{"formula": "trigonal Al5Cu", "sg": "#164", "xc": "HSE06", "formation energy per atom [eV atom⁻¹]": 0.0}
{"formula": "GePtO4", "sg": "Cmmm", "xc": "MACE-MPA-0 (machine-learned potential)", "minimum optical phonon frequency ω_min at the Γ point (imaginary modes negative) [cm⁻¹]": 74.61}
{"formula": "AlB2-type CrB2", "sg": "#191", "case": "+0.75% biaxial strain in the (11-20) plane", "xc": "HSE06", "magnetic moment [μ_B/atom]": 0.8}
{"formula": "tetragonal Pt2YGe2", "sg": "#139", "xc": "r²SCAN", "remark": "without LO-TO splitting", "ω_max(Γ) [cm⁻¹]": 269}